{"compound": "BaAgP", "space_group": "No. 194", "method": "r2SCAN+rVV10", "me* (∥ ab) [mₑ]": 0.43, "electron mass parallel to the c-axis [mₑ]": 0.92}
{"compound": "CdTi(SO4)3", "space_group": "No. 161", "method": "r2SCAN meta-GGA", "me* (∥ ab) [mₑ]": 7.0, "electron mass parallel to the c-axis [mₑ]": 6.0}
{"compound": "NaCa2LaO4", "space_group": "No. 10", "method": "r2SCAN meta-GGA", "effective mass of electrons in the [101] direction [mₑ]": 0.50, "electron mass parallel to the b-axis [mₑ]": 0.52, "effective mass of electrons in the [10−1] direction [mₑ]": 3.2}
{"compound": "AgMgHg2F8", "space_group": "No. 2", "method": "r2SCAN meta-GGA", "effective mass of electrons at an angle of 23° to [1−10] [mₑ]": 21}
{"compound": "InSnF3", "space_group": "No. 8", "method": "r2SCAN+rVV10", "effective mass of electrons in the [10−1] direction [mₑ]": 0.61, "electron mass parallel to the b-axis [mₑ]": 0.66, "conduction-band effective mass at 22° from the normal to the (001) plane [mₑ]": 0.93}
{"compound": "C8H4N2S2", "space_group": "No. 14", "method": "r2SCAN+rVV10", "electron mass parallel to the b-axis [mₑ]": 4.3, "effective mass of electrons at an angle of 23° to [101] [mₑ]": 9.4, "effective mass of electrons at an angle of 13° to [10−1] [mₑ]": 27}
{"compound": "InCrI6", "space_group": "No. 5", "method": "r2SCAN+U+rVV10", "conduction-band effective mass at 11° from the normal to the (001) plane [mₑ]": 3.7, "electron mass parallel to the b-axis [mₑ]": 4.3, "electron effective mass at 11° from the a axis [mₑ]": 22}
{"compound": "Y5AgS8", "space_group": "No. 82", "method": "r2SCAN meta-GGA", "me* (∥ ab) [mₑ]": 1.2, "electron mass parallel to the c-axis [mₑ]": 1.5}